Calculated properties

* SnIn2CaO6 [R3], under biaxial strain of +0.75% in the (10-10) plane: r2SCAN meta-GGA calculated band-gap energy 2.35 eV
* Cu2PtTi [P4/mmm]: HSE06 hybrid DFT (remark: doubtful: a missing or small moment may come from starting with too little spin, or none) C44 46.95 GPa
* ordered AlP0.75As0.25 [R3m], under biaxial strain of -0.5% in the (0001) plane: HSE06 hybrid DFT calculated band-gap energy 1.98 eV
* PbRh4Sr4Si3 [I4mm]: DFT (PBEsol) lowest optical phonon frequency at Γ (imaginary shown as negative) 75.27 1/cm
* In3GaP3Bi [Cm]: DFT (PBEsol) formation energy per atom -0.09 eV per atom
* RaAu2Br6 [Immm], on the lattice of RaAu2Cl6: DFT (PBEsol) avg. NN distance r_NN 2.505 Å, average distance from the Br site to the atoms in its nearest-neighbour shell 2.474 Å
* RhIr2Fe [I-4m2]: DFT (PBEsol) volume 13.3 A^3/atom
* Ta2WCN2 [Pm]: DFT (PBEsol) electrical resistivity at 300 K 16.1 μΩ cm
* InZnV4N2 [P-6m2]: r2SCAN meta-GGA mass density 6.980 g/cm3, avg. NN distance r_NN 2.195 Å, cell parameter a 2.934 Å, lattice parameter c 13.15 Å, average distance from the V site to its 3 nearest neighbors 1.992 Å
* NbTaSr2F14 [Pm], under biaxial strain of +0.75% in the (001) plane: r2SCAN meta-GGA strain energy 0.454 meV/atom, average in-plane stress (σ_xx + σ_yy)/2 (tensile > 0) 0.743 GPa
* Zr3ScN [Pm-3m]: LAK volume 19.8 A^3/atom
* GdNaSe2 [R-3m]: mTASK largest on-site spin moment 6.803 Bohr magnetons
* CuCs4Br3 [Cmmm]: PET-MAD-S 1.6+D3(BJ) (machine-learned potential) volume 47.4 A^3/atom
* ordered In0.25Al0.75Sb [Cm]: r2SCAN+D4 volume 30.5 A^3/atom
* R-phase FeBiO3: HSE06 hybrid DFT net magnetic moment μ 0.00 Bohr magnetons per atom [measured: FeBiO3 (perovskite): saturation moment per atom = 0.01 μB (in a saturating field, 5 K, weak ferromagnetism of canted antiferromagnet, epitaxial film, SQUID magnetometry)]
* MnFr2I2Cl4 [I4/mmm], under biaxial strain of -1% in the (001) plane: HSEsol calculated band-gap energy 0.20 eV
* AlGa2BP4 [Amm2], -1.5% strain applied along the [010] axis: HLE16 calculated band-gap energy 1.54 eV
* InRhLi2 [F-43m], constrained to the Li2AgIn lattice: HISS density of electronic states g(E) within roughly 0.2 eV on either side of the Fermi level 0.328 states/eV per atom, average Fermi velocity 8.467 10⁵ m/s
* Al2ZnO4 [Imma]: DFT-LDA (remark: doubtful: it includes the strain energy of another functional's geometry) formation energy per atom -2.91 eV per atom [measured: Al2ZnO4 (cubic, Fd-3m): formation enthalpy = -2071.1 kJ/mol (298 K)]
* Cu2ZnBr4 [P-42m], at 4.5 GPa: HISS volume 22.8 A^3/atom
* Sn7Ge4Si [P3m1], under biaxial strain of +0.8% in the (0001) plane: DFT (PBEsol) density of electronic states g(E) within roughly 0.4 eV on either side of the Fermi level 0.133 states/eV per atom, strain energy 1.126 meV/atom, average in-plane stress (σ_xx + σ_yy)/2 (tensile > 0) 0.780 GPa
* NiCuSb [P4/nmm]: PET-OMat-S (machine-learned potential) C44 43.00 GPa, VRH Poisson's ratio 0.324, v_L (polycrystal) 4.221 km s⁻¹, polycrystalline shear wave velocity 2.154 km s⁻¹, Debye temperature from elastic constants 287.6 K
* B3N2As [I-4m2], +1.5% strain applied along the [110] axis: r2SCAN meta-GGA lowest optical phonon frequency at Γ (imaginary shown as negative) 273.1 1/cm, κ_l,avg (300 K) 78.70 W/m-K, lattice thermal conductivity perpendicular to the c axis at room temperature 92.72 W/m-K, average κ_L at room temperature (isotopically pure) 81.66 W/m-K
* In2Zn2Ag2Te3Se3 [P1]: HSE06 hybrid DFT calculated band-gap energy 0.76 eV
* BiTaNa2O6 [R3], pressure: 2 GPa: r2SCAN meta-GGA (remark: doubtful: the cell may not be fully relaxed) lowest optical phonon frequency at Γ (imaginary shown as negative) 60.18 1/cm
* La2Rb2SSe3 [P3m1], constrained to the Cs2La2SSe3 lattice: DFT (PBEsol) total (electronic + ionic) dielectric constant 13.9
* Cu2Ti3 [I4/mmm], constrained to the Zr3Cu2 lattice: HSE06 hybrid DFT density of electronic states g(E) within roughly 0.2 eV on either side of the Fermi level 0.835 states/eV per atom
* Sn5SSe3Te [R3m], -1.5% strain applied along the [0001] axis: HSE06 hybrid DFT volume 27.7 A^3/atom
* Cd3SeC3 [P-6m2]: optB88-vdW formation energy per atom 0.73 eV per atom
* TlZnCsCl4 [I4mm]: PET-MAD-S 1.6 (machine-learned potential) C44 2.26 GPa, VRH Poisson's ratio 0.325
* Al2GaBAs4 [Amm2]: r2SCAN meta-GGA (remark: without LO-TO splitting) highest Γ-point phonon frequency 540 1/cm
* Rb2KF3 [I4/mmm]: DFT (PBEsol) (remark: doubtful: the cell is unstable against strain in DFT) C11 -14.74 GPa, C12 49.96 GPa, C13 16.75 GPa, C33 25.88 GPa, C44 2.15 GPa